Simulation summary

compound  symmetry  theory  remark  E$_{f}$ [eV/atom]
monoclinic SnPb$_{3}$F$_{4}$Br$_{4}$  Cm, #8  SOGGA  doubtful: it includes the strain energy of another functional's geometry  -1.62
tetragonal Ca$_{6}$Mg$_{2}$Cu$_{3}$Ag  I4mm, #107  BEEF-vdW  -  -0.13
hexagonal CaZnOS  P6$_{3}$mc, #186  SCAN  doubtful: it includes the strain energy of another functional's geometry  -2.11
cubic Ni$_{2}$ZnSb  Fm-3m, #225  BEEF-vdW  -  -0.12
trigonal NbMoSSe$_{3}$  P3m1, #156  HSE06+D3(BJ)  -  -0.90
tetragonal CdPt$_{5}$As  P4/mmm, #123  RPA@r2SCAN  -  -0.29
tetragonal SrMgZnSi$_{2}$  I-4m2, #119  hybrid DFT (HSE06)  -  -0.33
rhombohedral Sr$_{2}$TeBr$_{2}$  R-3m, #166  DFT (LDA)  -  -2.14